With PBEsol ΔSCF on r2SCAN+rVV10 geometries, we obtain for a Cl atom (in a molecule with no bond to the surface; bonded to Si; accepting an H bond from O; one of 3 alike) of intact adsorbed Si(nPr)Cl3 on amorphous SiO₂ bearing 4.1 OH groups per square nanometer (adsorbate coverage of 0.69 per nm²) (remark: not checked against measurements; one small patch, and a learned potential made the glass; the surface is metastable, as it has a lower form) a core-level Cl 2p3/2 binding-energy shift (relative to Cl bonded to Si in gaseous Si(nPr)Cl3) of -0.28 eV.